hexagonal EuCoOSe (P63mc) by r²SCAN → heat of formation -1.83 eV/atom
tetragonal Tl2CdGeSe4 (I-42m) by r²SCAN+rVV10 → heat of formation -0.53 eV/atom